Calculated properties

Q: What does scalar-relativistic PBE0 give for an isolated pair of neutral Ir and Au atoms (lowest electronic state found, relative to the separate atoms) (remark: not checked against measurements; lacks spin-orbit coupling, which matters here)?
A: The E_int at R = 2 Å is 0.956 eV, the E_int at R = 2.2 Å is -1.398 eV and the E_int at R = 2.4 Å is -2.129 eV.

Task: estimate the scalar-relativistic Hartree-Fock result for the neon–tin neutral-atom pair in isolation (zero of energy at infinitely separated atoms, lowest electronic state obtained) (remark: not checked against measurements).
Answer: E_int at R = 0.5 Å 992.8 eV, E_int at R = 0.6 Å 562.7 eV, E_int at R = 0.7 Å 340.2 eV, E_int at R = 0.8 Å 217.8 eV, E_int at R = 0.9 Å 143.3 eV and E_int at R = 1 Å 90.70 eV

Q: What does scalar-relativistic Hartree-Fock give for the cadmium–lutetium neutral-atom pair in isolation (zero of energy at infinitely separated atoms, lowest electronic state obtained) (remark: not checked against measurements)?
A: The E_int at R = 2.6 Å is 0.882 eV and the E_int at R = 2.8 Å is 0.350 eV.

Q: What does scalar-relativistic PBE0 give for the selenium–krypton neutral-atom pair in isolation (zero of energy at infinitely separated atoms, lowest electronic state obtained) (remark: not checked against measurements)?
A: The E_int at R = 3.5 Å is 0.012 eV.